DFT results

formula, system, theory, remark, result
a-InGaZnO (In:Ga:Zn = 4:1:1), "In atom (bonded to 5 O; 3.03 Å from the defect) at interstitial H (charge +1; as a hydroxyl; nearest metals In at 2.6 Å, In at 2.7 Å, In at 2.7 Å, In at 3.0 Å and In at 3.1 Å)", HSE06 on r2SCAN geometries, "such values missed their lab check, which had only other elements; a learned potential made the glass", ¹¹⁵In quadrupole coupling C_Q (eQV_zz/h) 240 MHz
a-InGaZnO (In:Ga:Zn = 3:1:1), "In atom (bonded to 5 O at 2.03 to 2.35 Å), defect-free, quenched sample 8", r2SCAN with semicore states, "such values missed their lab check, which had only other elements; a learned potential made the glass", ¹¹⁵In quadrupole coupling C_Q (eQV_zz/h) 318 MHz
amorphous oxide of In and Ga in the atomic ratio 1:1, "In atom (bonded to 4 O and 1 H; to 5 O without the defect; 1.84 Å from the defect) at interstitial H (charge -1; as H on metal; nearest metals Ga at 1.7 Å, In at 1.8 Å, Ga at 2.7 Å, In at 3.1 Å and Ga at 3.3 Å)", r2SCAN meta-GGA, "such values missed their lab check, which had only other elements; a learned potential made the glass; usually not the lowest form at this charge; includes a lasting rearrangement of the glass", ¹¹⁵In quadrupole coupling C_Q (eQV_zz/h) -268 MHz; quadrupolar asymmetry parameter η_Q 0.73
amorphous In-Zn oxide (In:Zn = 1:1), "In atom (bonded to 6 O at 2.10 to 2.35 Å), defect-free, quenched sample 5", r2SCAN with semicore states, "such values missed their lab check, which had only other elements; a learned potential made the glass", ¹¹⁵In quadrupole coupling C_Q (eQV_zz/h) 169 MHz
amorphous oxide of In and Ga in the atomic ratio 3:1, "In atom (bonded to 6 O; 3.15 Å from the defect) at interstitial H (charge -1; as a hydroxyl; nearest metals In at 2.6 Å, In at 2.6 Å, In at 2.7 Å, In at 2.7 Å and In at 3.1 Å)", r2SCAN meta-GGA, "such values missed their lab check, which had only other elements; a learned potential made the glass; metals trap two of the electrons, and in HSE06 such forms are almost never as stable as charge +1; includes a lasting rearrangement of the glass", ¹¹⁵In quadrupole coupling C_Q (eQV_zz/h) -227 MHz; quadrupolar asymmetry parameter η_Q 0.31
amorphous oxide of In and Zn in the atomic ratio 5:1, "In atom (bonded to 6 O; 3.97 Å from the defect) at interstitial H (charge +1; as a hydroxyl; nearest metals Zn at 2.5 Å, In at 2.6 Å, In at 2.6 Å, In at 3.0 Å and Zn at 3.2 Å)", LAK on r2SCAN geometries, "such values missed their lab check, which had only other elements; a learned potential made the glass", ¹¹⁵In quadrupole coupling C_Q (eQV_zz/h) 141 MHz
In2O3 in the amorphous state, "In atom (bonded to 5 O; 2.52 Å from the defect) at an O vacancy with one H 2.6 Å away (charge -1; as H on metal; the missing O was bonded to 4 In; the metals nearest to the vacant site are In at 1.8 Å, In at 2.1 Å, In at 2.3 Å, In at 3.0 Å and In at 3.9 Å)", r2SCAN meta-GGA, "such values missed their lab check, which had only other elements; a learned potential made the glass; it may ionize in a larger cell; metals trap two of the electrons, and in HSE06 such forms are almost never as stable as charge +1", ¹¹⁵In quadrupole coupling C_Q (eQV_zz/h) -187 MHz; quadrupolar asymmetry parameter η_Q 0.49
a-InGaZnO (In:Ga:Zn = 5:1:6), "In atom (bonded to 6 O; 2.81 Å from the defect) at interstitial H (charge +1; as a hydroxyl; nearest metals In at 2.6 Å, Zn at 2.7 Å, In at 2.8 Å, In at 2.8 Å and Ga at 2.9 Å)", HSE06 on r2SCAN geometries, "such values missed their lab check, which had only other elements; a learned potential made the glass", ¹¹⁵In quadrupole coupling C_Q (eQV_zz/h) 158 MHz
a-InGaZnO (In:Ga:Zn = 1:2:1), "In atom (bonded to 5 O; to 6 O without the defect; 2.48 Å from the defect) at an O vacancy (charge +2; the missing O was bonded to 2 In, 1 Ga and 1 Zn; nearest metals In at 2.3 Å, In at 2.5 Å, Ga at 2.5 Å, Zn at 2.5 Å and In at 3.3 Å)", HSE06 on r2SCAN geometries, "such values missed their lab check, which had only other elements; a learned potential made the glass", ¹¹⁵In quadrupole coupling C_Q (eQV_zz/h) 366 MHz
amorphous oxide of In and Ga in the atomic ratio 2:1, "In atom (bonded to 6 O at 2.10 to 2.30 Å), defect-free, quenched sample 8", r2SCAN with semicore states, "such values missed their lab check, which had only other elements; a learned potential made the glass", ¹¹⁵In quadrupole coupling C_Q (eQV_zz/h) 249 MHz
amorphous oxide of In and Zn in the atomic ratio 2:1, "In atom (neighbours O at 2.12, 2.13, 2.13 and 2.16 Å; H at 1.78 Å; nearest metal Zn at 3.03 Å; 1.78 Å from the defect) at an O vacancy holding one H (charge -1; as H on metal; the missing O was bonded to 3 In; nearest metals In at 1.9 Å, In at 2.0 Å, In at 2.7 Å, Zn at 3.0 Å and Zn at 3.1 Å)", HSE06 on r2SCAN geometries, "such values missed their lab check, which had only other elements; a learned potential made the glass; it may ionize in a larger cell; metals trap two of the electrons, and in HSE06 such forms are almost never as stable as charge +1", ¹¹⁵In quadrupole coupling C_Q (eQV_zz/h) -163 MHz; quadrupolar asymmetry parameter η_Q 0.67
amorphous oxide of In and Zn in the atomic ratio 1:3, "In atom (bonded to 5 O at 2.09 to 2.22 Å), defect-free, quenched sample 7", LAK on r2SCAN geometries, "such values missed their lab check, which had only other elements; a learned potential made the glass", ¹¹⁵In quadrupole coupling C_Q (eQV_zz/h) 148 MHz